Computed values

With r2SCAN+rVV10, we obtain for the (001) facet of ε-InAu₃ (another cut of the same face) a work function of 4.7 eV.
With r2SCAN+rVV10, we obtain for the (100) facet of HgPo (space group No. 225) a work function of 4.8 eV.
With r²SCAN, we obtain for the (101̄1) facet of Pd₃Ba₂Ge (space group No. 166) a work function of 1.7 eV.
Calculations on the (001) facet of Be₂Ni (space group No. 139) (spin polarisation off) with GGA-PBE yield a work function of 3.6 eV.
With r²SCAN, we obtain for the (112) facet of MoHfGe (space group No. 62) a work function of 4.2 eV.
Calculations on the (13-1) surface of PdPtCu (space group C2/m) with r²SCAN yield a work function of 5.2 eV.
Calculations on the (101) facet of Bi₃Ba₂ (space group No. 71) with GGA-PBE yield a work function of 3.1 eV.
With r²SCAN, we obtain for the (001) surface of LaPa3As (space group I4/mmm) a work function of 2.4 eV.